Calculated properties

formula & symmetry & system & functional & remark & result \\
\hline
bare θ-TaN(0001), ending in Ta & - & ordered monolayer of the thiol C8H18S (R-SH → RS* + ½ H2, R = octyl), 5.38 molecules per nm², 2 per cell & rev-vdW-DF2 & not checked against measurements & substrate workfunction (WF) before SAM deposition 5.29 eV \\
amorphous ternary oxide containing indium and zinc in a mole ratio of 1 to 1 & - & Zn atom (bonded to 4 O; 3.42 Å from the defect) at interstitial H (charge -1; as H on metal; nearest metals Zn at 1.6 Å, In at 2.0 Å, Zn at 2.4 Å, Zn at 2.7 Å and Zn at 3.1 Å) & r2SCAN meta-GGA & such values missed their lab check; a learned potential made the glass; usually not the lowest form at this charge; includes a lasting rearrangement of the glass; the sign means little, as η is near 1 & C_Q (e²qQ/h) of ⁶⁷Zn -14.3 MHz; quadrupolar asymmetry 0.97 \\
elementary step HCOOH* → CHOH* + O* on Rh(211) precovered with 1.7 cyclopentadienyl groups per nm² & - & surface cell area 1.78 nm² & harmonic transition-state theory on optB88-vdW//rev-vdW-DF2 & the same calculation in rev-vdW-DF2 missed its lab check on clean surfaces' barriers; the barrier may be too high, as the path starts above the reactants' lowest state; the search may have missed a lower arrangement of the layer & log10 k$_{fwd}$ (s⁻¹) at 200 °C 0.0; log10 k$_{fwd}$ (s⁻¹) at 300 °C 2.1; log10 k$_{fwd}$ (s⁻¹) at 400 °C 3.6; log10 of the reverse reaction rate per site in s⁻¹ at unit coverages and 300 °C 0.2 \\
Ti migration along the Σ9 (114)[1$\bar{1}$0] symmetric tilt GB of bcc Mo & - & - & r2SCAN meta-GGA & this method missed its lab check & E$_m$ of the Ti–vacancy complex on Mo sites, ∥ [1$\bar{1}$0] 1.78 eV; E$_m$ of the Ti–vacancy complex on Mo sites, ∥ [22$\bar{1}$] 1.85 eV; migration energy of the Ti interstitial or interstitialcy along [1$\bar{1}$0] 1.20 eV; migration energy of the Ti interstitial or interstitialcy along [22$\bar{1}$] 1.57 eV \\
Sb substituting for Se in free-standing monolayer 1T-SnSe$_2$ & - & - & r²SCAN+rVV10 + spin-orbit coupling & such values missed their lab check & (+/-) charge transition level above the VBM 0.88 eV; (+/-) charge transition level below the CBM 0.19 eV; ε(+1/-1) − E$_{vac}$ -5.41 eV \\
gas-phase protolysis Pt(CH3)(NH2)(cod) + NH3 → Pt(NH2)2(cod) + CH4 & - & cod: 1,5-cyclooctadiene & r²SCAN-D4//ωB97X-D3(BJ) & the same calculation in ωB97M-V missed its lab check on transition metals' reaction enthalpies & Δ$_r$H(298 K) -8.8 kJ/mol \\
bare W(110) & - & C atom (in C5H13O2Si; bonded to 2 H and 2 C) of reacted Si(nPr)(OMe)3 (split into C5H13O2Si (on W) and CH3O (on W)), coverage 0.67 per nm² & PBEsol ΔSCF on r²SCAN+rVV10 geometries & not checked against measurements; other products may be lower; a charge-transfer final state, so the main line may lie higher & core-level C 1s binding-energy shift (relative to C bonded to 2 H and 2 C in gaseous Si(nPr)(OMe)3, after adding the adsorbate-free surface's work function) -0.72 eV \\
gas-phase dissociation PtCp2 → PtCp + Cp & - & - & B2GP-PLYP-D3(BJ)//ωB97X-D3(BJ) & not checked against measurements & D_0 3.72 eV \\
I adsorbed on clean Si(100)-p(2×2) with tilted dimers, 5.1 atoms/nm² & - & 1.18 nm² surface cell & r²SCAN+rVV10 & - & Q$_{Bader}$ (mean) of added I bound to 1 Si -0.53 e; mean bonded I-Si interatomic distance, added I attached to 1 Si 2.453 Å \\
Sc in place of one Ti atom 1.3 Å below the Al-terminated γ-TiAl(110) surface & - & indices of the four-atom cell & BEEF-vdW on rescaled rev-vdW-DF2 geometries & the same calculation in rev-vdW-DF2 missed its lab check on pure metals & E$_f$(Sc_Ti) with respect to solid Sc and Ti 0.07 eV; E$_{seg}$ (vs. equivalent site 4.2 Å deep, negative when this site is preferred) -0.18 eV \\
niobium diboride & P6/mmm, hexagonal & potassium-on-niobium substitution & PBEsol on r²SCAN geometries & not checked against measurements & dissolution energy of K with elemental bulk K and Nb as reference states 5.36 eV \\
glassy GeO$_2$ & - & reaction Ge-O + HBr → Ge-Br + H-O of one molecule with one Ge-O bond, one representative site, d(Ge–O) = 1.76 Å, ∠Ge–O–Ge = 116°, attacked Ge bound to 4 O, leaving O to 2 Ge & PBE0-D3(BJ) on r²SCAN+rVV10 geometries & a learned potential made the glass & calculated E$_g$ (Γ point, unreacted cell without the molecule) 6.01 eV; calculated reactant-state energy gap of the cell at the Gamma point (molecule alongside) 4.78 eV \\
Os$_2$Al$_3$ & I4/mmm, tetragonal & self-supporting film (orientation (110), thickness 1.32 nm), 6-atomic-layer-thick film & PBEsol on rescaled r²SCAN geometries & not checked against measurements & energy ΔE above the bulk crystalline phase (T = 0 K) 0.308 eV atom⁻¹; energy relative to bulk, normalised to the nominal surface area (T = 0 K) 2.38 J/m² \\
third intermediate in the aqueous cleavage of the Si-C bond of Si(OH)F2-CH3 (a cluster model of a low-k organosilicate) by F⁻ with NH4⁺ & - & 3 further explicit waters, etchant at 1 mol/L, its parts already together, associative path; at this point: adduct & ωB97M-V/SMD//B3LYP-D4 & - & Wiberg bond index (WBI) for the Si-C bond to the departing group 0.75; intrinsic atomic orbital (IAO) charge on the Si center 1.85 e; IAO charge on the leaving C -0.91 e \\
magnesium monoxide & Fm$\bar{3}$m, cubic & platinum-on-magnesium substitution, μ$_{tot}$(q = +1) = 1 μB, μ$_{tot}$(q = 0) = 2 μB & HSE06 + one-dimensional multiphonon theory & a lower electronic state was found; the carrier changes its orbital on the way; other routes probably dominate; such values missed their lab check badly, and real capture can be far faster & direct multiphonon electron capture cross-section at 300 K, charge state +1 4.7e-20 cm²; direct multiphonon electron capture cross-section at 150 K, charge state +1 5.5e-20 cm²; direct multiphonon electron capture cross-section at 450 K, charge state +1 6.8e-20 cm²; electron trapping coefficient at 300 K via direct multiphonon emission, trap charge state +1 prior to capture 9.2e-13 cm³/s; local Arrhenius activation energy of the electron-capture cross-section σ$_n$ at about 300 K, trap charge +1 before capture 0.01 eV \\
a free-standing (01-12) film of 8 cation layers cut from α (corundum, R-3c) Al2O3 & - & indexed on a 4.8 × 4.8 × 13.0 Å cell, with 1 × (O replaced by 2 Cl) on each face per 24 Å² cell & one-shot HSE06 on r²SCAN+rVV10 orbitals and geometries & this method missed its lab check; the k-mesh can miss a band edge & IP (bulk VBM, average of both sides) 9.91 eV \\
amorphous SiO$_2$ slab bearing 4.1 OH per square nanometer of surface & - & gain peak (mostly the wag of CH2 bonded to C and Si) in the infrared difference spectrum (after less before, reacting groups only, field normal to the surface, 20 cm-1 line width) of the step O-H* + O-Si(nPr)Cl2* → (O)2Si(nPr)Cl* + HCl (earlier: Si(nPr)Cl3 binds at O-H and loses Cl as HCl), cell area 1.5 nm² & r²SCAN+rVV10 & not checked against measurements; one small patch, and a learned potential made the glass; the product may have lower forms & increase in I$_{IR}$ per cell, reported as one line of the same peak amplitude 8.9 km/mol \\
4H-carborundum & - & complex formed by a silicon antisite on the carbon site and a magnesium-on-silicon substitution, quasi-cubic (k) C and Si sites, total magnetic moment 1 μ_B for q = +1 and 0 μ_B for q = 0, metastable configuration for q = +1 & HSE06 hybrid DFT & one charge is never the lowest (negative U) & (+/0) charge transition level above the VBM 0.46 eV; (+/0) charge transition level below the CBM 2.68 eV \\
monoclinic hafnium dioxide & P2$_1$/c, monoclinic & complex formed by a silicon-on-hafnium substitution and a carbon-on-oxygen substitution, O sublattice position coordinated by 4 Hf atoms, mean separation 2.20 Å, total spin magnetization 0 μB (charge state +2), 1 μB (charge state +1), metastable state of the +2 defect & HSE06 hybrid DFT & it has rearranged away from the named sites; one charge is never the lowest (negative U); from an extrapolated curve; such barriers missed their lab check, and real ones can be far lower & classical barrier for electron capture at charge state +2 (configuration-coordinate diagram) 1.00 eV \\
gas-phase dissociative electron attachment e⁻ + YEt2(OH) → YEt(OH)⁻ + C2H5 & - & - & CCSD(T)//ωB97X-D3(BJ) & not checked against measurements & 0 K thermochemical limit for the reaction 1.68 eV \\
a-In–Ga–Zn–O with cation ratio In:Ga:Zn = 10:1:1 & - & O atom (bonded to 3 In; 3.68 Å from the defect) at an O vacancy (charge 0; the missing O was bonded to 2 In, 1 Ga and 1 Zn; nearest metals In at 1.4 Å, Ga at 1.7 Å, In at 2.5 Å, Zn at 2.6 Å and In at 3.5 Å) & r2SCAN meta-GGA & not checked against measurements; a learned potential made the glass; with the core hole its sign may differ & O 1s binding energy shift in the initial-state approximation, relative to the O mean in the pristine film -0.22 eV; initial-state chemical shift of the O 1s XPS binding energy from the same atom's defect-free value -0.18 eV \\
hexagonal lanthanum(III) oxide & P$\bar{3}$m1, trigonal & complex formed by an oxygen vacancy defect and a strontium-on-lanthanum substitution, charge +1, on the O site with 4 La at 2.37 to 2.45 Å, atom: O with 5 La at 2.63 to 2.78 Å and 1 Sr at 2.68 Å, 2.7 Å from the defect & r2SCAN meta-GGA & - & ground-state Bader charge of O -1.44 e; shift in the QTAIM atomic charge of O from its value in the defect-free crystal 0.00 e \\
wurtzite gallium mononitride & P6$_3$mc, hexagonal & complex formed by an interstitial fluorine atom and a lithium-on-gallium substitution, μ$_{tot}$(q = 0) = 1 μB, μ$_{tot}$(q = -1) = 0 μB & HISS & the same atoms are lower as another defect & configuration coordinate displacement ΔQ for the 0/-1 transition 2.22 amu^½ Å; maximum ionic displacement between the 0 and -1 charge states 0.25 Å \\
aqueous conversion of [RuO(C2O4)(H2O)3] (octahedral, triplet, ligand bound by 2 carboxyl O) to [Ru(C2O4)(OH)2(H2O)] (trigonal bipyramidal, singlet, ligand bound by 2 carboxyl O) & - & balanced by liquid water; ligand, in any protonation state: oxalate & PBE0-D3(BJ)/SMD//B3LYP-D4 with no outer waters & not checked against measurements & ΔG⦵ at 25 °C 23.3 kJ/mol \\
a free-standing (101) film of 6 cation layers cut from tetragonal (P42/nmc) ZrO2 & - & indexed on a 3.6 × 3.6 × 5.2 Å cell, with 2 H2O taken up on each face, doped with 2 Al for Zr and 1 O vacancy per 45 Å² cell, dopants in the second cation layer & r²SCAN+rVV10 & not checked against measurements; includes a lasting rearrangement of the host; sensitive to the arrangement of H & vacuum-level step change ΔΔE_vac (doped minus undoped, dopant side minus opposite side) -0.97 eV \\
wurtzite aluminium nitride & P6$_3$mc, hexagonal & complex formed by a titanium-on-aluminum substitution and a calcium-on-aluminum substitution, charge -1, spin 1/2, about Cs symmetry, nucleus: Ti with 4 N at 1.90 to 2.05 Å, part of the defect and with the most spin & DD-PBE0 on HSE06 geometries & not checked against measurements & C$_Q$(⁴⁷Ti) 27.4 MHz \\
Al(C$_2$H$_5$)$_3$ adsorbed on the Al/Ni-terminated (110) surface of NiAl precovered with 0.6 iPr-amd per nm² & - & 1.64 nm² cell, iPr-amd: N,N'-diisopropylacetamidinate & optB88-vdW//rev-vdW-DF2 & the same calculation in rev-vdW-DF2 missed its lab check on clean surfaces; the clean surface's cell may differ in width & change in E$_{ads}$ with respect to the pristine surface (positive = less strongly bound) -0.18 eV \\
the gas-phase protolysis Pt(MeCp)(CH3)3 + CH3CH2OH → Pt(CH3CH2O)(CH3)3 + MeCpH & - & MeCpH: 1-methylcyclopentadiene & PW6B95-D3(BJ)//ωB97X-D3(BJ) & the same calculation in ωB97M-V missed its lab check on transition metals' reaction enthalpies & Δ$_r$H(298 K) 146.2 kJ/mol \\
Al(111) (clean surface) & - & Cl atom (in Cl4W; bonded to W, and to Al of the surface; one of 2 alike) of the adsorbed product of the step WCl5 → WCl4* + Cl*, adsorbed at a surface density of 0.91 × 10¹⁴ per cm² & PBEsol ΔSCF on r²SCAN+rVV10 geometries & its lab check passed, but had no case like this; the product may have lower forms & BE(Cl 2p3/2) relative to the Fermi edge with single-line experimental calibration 199.15 eV \\
non-crystalline Ga$_2$O$_3$ & - & Ga atom (bonded to 5 O at 1.89 to 2.02 Å) (the higher in coupling of 2 such), quenched, defect-free, sample ID 5 & HSE06 on r²SCAN geometries & such values missed their lab check; a learned potential made the glass & ⁷¹Ga C_Q 16.5 MHz \\
(111) facet of CdF$_2$ & - & reaction Cd* + 2 F* + 2 HI(g) → Cd vacancy + CdI2(g) + 2 HF(g) at a top Cd atom (originally bonded to 7 F), 1.50 nm² surface cell & r²SCAN+rVV10 & this method missed its lab check on which materials etch & overall energy of reaction per atom etched 2.28 eV \\
gaseous SnH2F2 & - & name: difluorodihydridotin & binary-encounter-Bethe (BEB) theory on G0W0 levels//ωB97X-D3(BJ) & this method missed its lab check & peak value of the total electron ionisation cross-section Q$_{ion}$ 6.36 Å² \\